1. substitutional C at the Ti site 0.2 Å below the Si/Ti-terminated Ti5Si3(0001) surface, optimized geometry has C off its nominal site: r2SCAN+rVV10 on rescaled rev-vdW-DF2 geometries (remark: the same calculation in rev-vdW-DF2 missed its lab check on pure metals; the slab may have a lower magnetic state) ΔE for host + CH4(g) → host with C in place of one Ti + 2 H2(g) + Ti(s) 1.72 eV, seg. energy (ref. like site at depth 5.1 Å, negative favors this site) -1.88 eV
2. substitutional Ta at the Ir site 0.3 Å below the Al/Ir-terminated IrAl(110) surface: r2SCAN+rVV10 on rescaled rev-vdW-DF2 geometries (remark: the same calculation in rev-vdW-DF2 missed its lab check on pure metals) Ta_Ir defect formation energy with chemical potentials from solid Ta and solid Ir 1.42 eV, seg. energy (ref. like site at depth 4.4 Å, negative favors this site) -1.83 eV